Simulation summary

Compound & Symmetry & Theory & Direction-averaged linear expansion coefficient α$_{L}$(300 K) computed with the r2SCAN functional [ppm/°C] & Average linear thermal expansion coefficient from 300 to 1000 K calculated with r2SCAN [ppm/°C] & Thermodynamic Gruneisen parameter γ$_{th}$ at room temperature from the r2SCAN meta-GGA & (∂P/∂T)_V at room temperature (r2SCAN) [MPa/K] \\
\hline
Dy$_{8}$CP$_{6}$ & Fm-3m, cubic & r²SCAN, quasi-harmonic to first order & 8.2 & 8.8 & 1.29 & 2.10 \\
D019 WIr3 & P63/mmc & r²SCAN, quasi-harmonic to first order & 5.7 & 6.0 & 2.32 & 6.43 \\
Hf$_{2}$NbAl & Cmcm, orthorhombic & r²SCAN, quasi-harmonic to first order & 7.7 & 8.2 & 1.40 & 2.89 \\
Al$_{7}$BN$_{8}$ & Cm, monoclinic & r²SCAN, quasi-harmonic to first order & 3.5 & 5.5 & 0.92 & 2.28 \\